* Sc3In2N5 [C2/m], Ti atom occupying a Sc lattice site (site 1 of 2), x_Ti = 11.1%: DFT-PBE (remark: doubtful) total spin magnetic moment of the cell 0.406 μB, largest local spin magnetic moment μ_spin 0.222 μB
* Mg3CdZn2O6 [P3m1], Ni atom occupying a Zn lattice site (site 1 of 2), 1/6 substitution: LAK (remark: doubtful: the moment doesn't fit the electron count, so bands are partly filled on this k-mesh) total spin magnetic moment of the cell 2.125 μB, largest local spin magnetic moment μ_spin 1.684 μB
* MgZn3F8 [Immm], neutral Zn vacancy (site 1 of 2), periodic cell with 36 atoms: DFT-r2SCAN total spin magnetic moment of the cell 2 μB, largest local spin magnetic moment μ_spin 0.229 μB
* CsGaS2-mC16 [C2/c], neutral Cs vacancy, periodic cell with 32 atoms: DFT-PBEsol (remark: doubtful) total spin magnetic moment of the cell 0.183 μB, largest local spin magnetic moment μ_spin 0.014 μB
* wurtzite MgO, Fe atom occupying a Mg lattice site, 1/18 substitution: DFT-PBEsol total spin magnetic moment of the cell 4.074 μB, largest local spin magnetic moment μ_spin 3.476 μB
* WMoSSe3 [P3m1], neutral W vacancy, 24-atom cell: PBE+D3(BJ) (remark: doubtful: the moment doesn't fit the electron count, so bands are partly filled on this k-mesh) total spin magnetic moment of the cell 0.853 μB, largest local spin magnetic moment μ_spin 0.128 μB
* Al2Ga2PAs3 [Pm], neutral Al-on-As antisite (site 1 of 3), 32-atom cell: DFT (LDA) (remark: doubtful: the moment doesn't fit the electron count, so bands are partly filled on this k-mesh) total spin magnetic moment of the cell 0.796 μB, largest local spin magnetic moment μ_spin 0.073 μB
* CdMnS2 [R3m], In atom occupying a Mn lattice site, x_In = 14.3%: DFT-PBEsol total spin magnetic moment of the cell 29.07 μB, largest local spin magnetic moment μ_spin 4.108 μB